DFT results

Compound  Symmetry  Method  Result
TiP2O7  P21, no. 4  r2SCAN  hole mass (at 4° from a) 4.1 m_e; hole mass (along b) 14 m_e; hole mass (at 4° from the normal to the ab plane) 24 m_e
VCr3Rh12  P4/mmm, no. 123  r2SCAN  formation energy -0.21 eV per atom
Y2SiI2  P-3m1, no. 164  r²SCAN+rVV10  electrons per atom (filled shells, Y 4d) 1.9; band centre from the valence band top (filled shells, Y 4d) -2.38 eV; electrons per atom (filled shells, Si 3p) 3.4; band centre from the valence band top (filled shells, Si 3p) -1.14 eV; electrons per atom (filled shells, I 5p) 5.3; band centre from the valence band top (filled shells, I 5p) -3.46 eV
Hf3Cu4  I4/mmm  r2SCAN  interband ε2 (0.5 eV) 30; interband ε2 (0.75 eV) 24; interband ε2 (1 eV) 20; interband ε2 (1.25 eV) 21; interband ε2 (1.5 eV) 24; interband ε2 (2 eV) 23
Tl3U2VS6  C2/m, no. 12  r2SCAN  hole mass (along b) 0.49 m_e; hole mass (at 20° from the normal to the bc plane) 1.4 m_e; hole mass (at 20° from c) 7.0 m_e
LaRhZn3  P21/m, no. 11  r2SCAN  volume 18.2 Å³ per atom
Rb3AgMn2Br8  P-3m1, no. 164  r²SCAN+U+rVV10 shifted to the HSE06 gap  refractive index at long wavelengths 1.76; electronic permittivity 3.10; refractive index at 589 nm 1.80; birefringence at long wavelengths 0.039; birefringence at 589 nm 0.041; Abbe number 27
C17H18O2  P21, no. 4  r²SCAN+rVV10 shifted to the HSE06 gap  refractive index at 589 nm (along b) 1.63; refractive index at 589 nm (at 29° from a) 1.70; refractive index at 589 nm (at 43° from c) 1.80